compound	case	theory	remark	result
clean β-Si₃N₄(0001) surface	surface N atom (bonded to 2 Si, and to W of the adsorbate; 0.2 Å below the adsorbate-free surface's top heavy atom) beside the adsorbed product of the step WF5* → WF4* + F* (earlier: WF6 dissociates at its bond to F), adsorbate coverage of 0.67 per nm²	r²SCAN on r²SCAN+rVV10 geometries	the surface is metastable, as it has a lower form; the product may have lower forms; less sure, as electrons probably drifted into a level that the hole pulls down	net Bader charge of the core-ionized nitrogen atom, core-hole charge included -1.45 e
hydroxylated monoclinic ZrO2(-111), with 4.5 bridging OH per nm²	N atom (in C4H13N2Si; bonded to 2 C and Si) of the adsorbed product of the step O-H* + SiH(NMe2)3 → O-SiH(NMe2)2* + HNMe2, coverage 0.75 per nm²	r²SCAN on r²SCAN+rVV10 geometries	the product may have lower forms	net Bader charge of the nitrogen atom in the ground state -1.55 e; net Bader charge of the core-ionized nitrogen atom, core-hole charge included -1.33 e; screening electrons gained by the adsorbate with the core hole (Bader count, which overstates charge transfer) 0.13